Computed values

HSE06 predicts that an As_O center in monoclinic HfO2 (on the O site with 3 Hf neighbours at a mean 2.08 Å, net spin 1 μB at charge 0 and 0 μB at charge -1) (remark: one charge is never the lowest (negative U); such values missed their lab check) has a PL FWHM (0 K, electron capture, initial charge 0) of 0.49 eV.